Calculated properties

crystal & space group & theory & conduction-band effective mass [m0] \\
\hline
RbCeSn$_{2}$Br$_{8}$ & No. 2 & r2SCAN+U & 26.00 \\